Computed values

Q: What does DD-r2SCAN give for an Ag-for-In substitution in bixbyite In2O3 in Ia-3 (on the In site with 6 O neighbours at a mean 2.19 Å, net spin 0 μB at charge 0 and 1 μB at charge -1) (remark: such barriers missed their lab check, and real ones can be far lower)?
A: The height of the crossing point above the initial-state minimum in the configuration coordinate diagram, electron capture at q = 0 is 0.01 eV and the Marcus barrier height for electron trapping at the defect with charge 0 is 0.01 eV.

Task: estimate the harmonic transition-state theory on RPBE//rev-vdW-DF2 result for the TiSi2(131) surface step SiBr2I2(ad) → SiBrI2(ad) + Br(ad) (Strukturbericht C54, Si/Ti-terminated, cell edges a < b < c) (remark: it probably has a faster way to split; an earlier saddle may be higher; a reactant or product has no intact minimum).
Answer: log10 of the reverse rate constant in s⁻¹ at 300 °C, per site at unit coverages -1.2